* TaAl2 (P6222), at 16 GPa: r2SCAN DOS within ~0.2 eV of E_F 0.587 states/eV per atom
* ZrTi2N2O (I4mm), +1.5% biaxial strain parallel to (100), zero out-of-plane strain: PBE DOS within ~0.2 eV of E_F 0.527 states/eV per atom
* PbO (P42/mmc): PBE (remark: doubtful) DOS within ~0.2 eV of E_F 0.390 states/eV per atom, mean Fermi velocity ⟨v_F⟩ 2.540 10⁵ m/s
* PdFe (Pm-3m): r2SCAN (remark: not the ground state) DOS within ~0.2 eV of E_F 1.075 states/eV per atom, mean Fermi velocity ⟨v_F⟩ 3.496 10⁵ m/s, spin polarisation in the vicinity of the Fermi level -72.79 %, maximum local spin moment 3.308 μ_B [measured: PdFe (CuAuI type, P4/mmm): ordered moment 2.85 μB (for Fe)]
* ScVC2 (R-3m), biaxial ε_∥ = -0.75%, (0001) plane: r²SCAN+rVV10 DOS within ~0.2 eV of E_F 0.186 states/eV per atom, mean Fermi velocity ⟨v_F⟩ 4.752 10⁵ m/s
* RuWO5 (I4mm): PBEsol DOS within ~0.2 eV of E_F 0.631 states/eV per atom, spin polarisation in the vicinity of the Fermi level -5.81 %, maximum local spin moment 0.418 μ_B
* PdNi3GeSi3 (Pm): PBE DOS within ~0.2 eV of E_F 0.297 states/eV per atom
* CoPt2PdSi4 (Pm): LAK DOS within ~0.2 eV of E_F 0.266 states/eV per atom
* NiAs-type IrSn (P63/mmc): PBE DOS within ~0.2 eV of E_F 0.416 states/eV per atom, mean Fermi velocity ⟨v_F⟩ 7.179 10⁵ m/s
* Ba2C (R-3m), on the lattice of Ba2N: PBE+D3(BJ) (remark: doubtful) DOS within ~0.2 eV of E_F 0.892 states/eV per atom
* Li4Tl2CSe (R-3m): PBE DOS within ~0.2 eV of E_F 0.267 states/eV per atom
* Mn2Cu3 (C2/m): LDA DOS within ~0.2 eV of E_F 0.812 states/eV per atom, spin polarisation in the vicinity of the Fermi level -16.15 %, maximum local spin moment 2.938 μ_B
* Fe2S3 (R-3c), [0001] axis strained uniaxially by +1.5%: r2SCAN (remark: doubtful) DOS within ~0.2 eV of E_F 0.287 states/eV per atom
* rock-salt NbN: vdW-DF-C09 DOS within ~0.2 eV of E_F 0.492 states/eV per atom
* MoHfP2 (P-3m1), [11-20] axis strained uniaxially by +2.4%: r2SCAN DOS within ~0.2 eV of E_F 0.411 states/eV per atom
* Zr3Fe4Sb2 (P-62m): LAK DOS within ~0.2 eV of E_F 0.739 states/eV per atom